With PET-OMat-S (machine-learned potential), we obtain for Cd5S3Se2 in R3m a formation energy per atom of -0.63 eV per atom.

With PET-MAD-S 1.6 (machine-learned potential), we obtain for the Mg-Al compound MgAl₇ in R3̄m, #166 a formation energy per atom of 0.02 eV per atom.

Calculations on the iron ruthenium zinc germanide Fe₃RuZn₂Ge₂ in I4mm, #107 with LDA (remark: doubtful: it includes the strain energy of another functional's geometry) yield a formation energy per atom of 0.01 eV per atom.

With PBE, we obtain for the lithium tantalum niobium oxide Li₂TaNbO₆ in R3, #146 (remark: doubtful: it includes the strain energy of another functional's geometry) a formation energy per atom of -2.67 eV per atom.

With PET-OMat-S (machine-learned potential), we obtain for the hafnium zirconium nitride Hf₂Zr₃N₅ in Immm, #71 a formation energy per atom of -1.82 eV per atom.

Calculations on Y2ScInN4 in Pmmm with SevenNet-0 (machine-learned potential) yield a formation energy per atom of -1.28 eV per atom.

With vdW-DF-cx, we obtain for the scandium titanium nitride ScTi₃N₄ in Pm3̄m, #221 (remark: doubtful: it includes the strain energy of another functional's geometry) a formation energy per atom of -2.01 eV per atom.

Calculations on Cs₂Y₂Hg₂Se₃S₃ in Cm, #8 with vdW-DF-cx yield a formation energy per atom of -1.52 eV per atom.

With MACE-MPA-0 (machine-learned potential), we obtain for the Na-Sn-Bi compound Na₂Sn₅Bi in I4/mmm, #139 a formation energy per atom of -0.12 eV per atom.

With PET-OMat-S (machine-learned potential), we obtain for the Na-In compound Na₃In in Fm3̄m, #225 a formation energy per atom of -0.07 eV per atom.

With r2SCAN, we obtain for the hafnium zirconium nitride HfZrN in Pmn2₁, #31 (remark: doubtful: it includes the strain energy of another functional's geometry) a formation energy per atom of -1.37 eV per atom.

Calculations on the Fe-Co compound FeCo₂ in P3̄m1, #164 with PBEsol yield a formation energy per atom of 0.05 eV per atom.

With LDA, we obtain for an isolated sheet of ZrPI in P3m1, #156 (1 layer) a formation energy per atom of -0.92 eV per atom.

Calculations on the titanium sulfide TiS in P6̄m2, #187 with PBEsol yield a formation energy per atom of -1.65 eV per atom. Experimentally, TiS (P63/mmc) has a formation enthalpy of -65 kcal/mol (298 K).

With MACE-MPA-0 (machine-learned potential), we obtain for the gallium aluminum indium oxide GaAlIn₂O₆ in Pm, #6 a formation energy per atom of -2.00 eV per atom.

With PET-OMat-S (machine-learned potential), we obtain for the Y-Ag-Au-In compound YAg₃AuIn in R3m, #160 a formation energy per atom of -0.33 eV per atom.

Calculations on the strontium cadmium silicide SrCdSi₃ in I4mm, #107 with revPBE+D3(BJ) (remark: doubtful: it includes the strain energy of another functional's geometry) yield a formation energy per atom of -0.12 eV per atom.

Calculations on AlIn₃P₂Sb₂ in Cm, #8 with PBEsol (remark: doubtful: it includes the strain energy of another functional's geometry) yield a formation energy per atom of -0.16 eV per atom.

Calculations on SnGe7Si2 in R3m with PET-OMat-S (machine-learned potential) yield a formation energy per atom of 0.05 eV per atom.

With LDA, we obtain for In6AlAs4Sb3 in Imm2 a formation energy per atom of -0.15 eV per atom.

Calculations on an isolated sheet of SnGePCl in Pmn2₁, #31 (1 layer) with PBE+D2 (remark: doubtful: it includes the strain energy of another functional's geometry) yield a formation energy per atom of -0.32 eV per atom.

Calculations on InGa5P3Sb3 in Pm with PBE+SOC (remark: doubtful: it includes the strain energy of another functional's geometry) yield a formation energy per atom of -0.20 eV per atom.

With PET-MAD-S 1.6 (machine-learned potential), we obtain for alpha-CsHF₂ in I4/mcm, #140 a formation energy per atom of -2.42 eV per atom. Experiment gives it a formation enthalpy of -904.2 kJ/mol (298 K).

With PBEsol, we obtain for CoNiGeSi in Pmm2 a formation energy per atom of -0.34 eV per atom.

With LDA, we obtain for NbOSe in P6₃mc, #186 a formation energy per atom of -1.69 eV per atom.

With PBE+D3, we obtain for In₂TeSe in Cm, #8 (remark: doubtful: it includes the strain energy of another functional's geometry) a formation energy per atom of -0.45 eV per atom.

With PBE, we obtain for AgAsO₃ in C2/c, #15 a formation energy per atom of -0.82 eV per atom.

With PBE, we obtain for the Sc-Hf-Cu-Ag compound Sc₂Hf₂Cu₃Ag in I4mm, #107 (remark: doubtful: it includes the strain energy of another functional's geometry) a formation energy per atom of -0.14 eV per atom.

With MACE-MPA-0 (machine-learned potential), we obtain for the Ag-Al compound AgAl₄ in R3̄m, #166 a formation energy per atom of -0.02 eV per atom.

With PET-OMAD-S (machine-learned potential), we obtain for an isolated sheet of Bi₄Sb₂Te₃S₆ a formation energy per atom of -0.25 eV per atom.

Calculations on the titanium molybdenum nitride TiMoN in I4₁md, #109 with PBE (remark: doubtful: it includes the strain energy of another functional's geometry) yield a formation energy per atom of -0.82 eV per atom.

Calculations on CdHg₄STe₄ in Cm, #8 with PET-MAD-S 1.6 (machine-learned potential) yield a formation energy per atom of -0.27 eV per atom.